DFT results

compound; system; theory; remark; energy separation from the monolayer WS2 VBM up to the (-2/-3) transition level [eV]
near-interface V_S–Cl defect in an a-HfO2/ML WS2 stack; defect depth 1.5 Å from interface 1, host monolayer WS2; HISS; "one site in one model; one charge is only metastable; includes a wider rearrangement of the stack; its depth differs with its charge; the same calculation in HSE06 missed its lab check"; 2.16